{"compound": "Ag₄Ba₂InSn₃", "space_group": "P-4m2, no. 115", "method": "vdW-DF-cx", "electronic DOS in a window of about ±0.2 eV centered on the Fermi energy [states/eV per atom]": 0.471}
{"compound": "Nb2CSe2", "space_group": "R-3m", "system": "started as C2/m", "method": "vdW-DF3-opt2", "electronic DOS in a window of about ±0.2 eV centered on the Fermi energy [states/eV per atom]": 0.223, "ΔE relative to P-3m1 [meV/atom]": 3.47}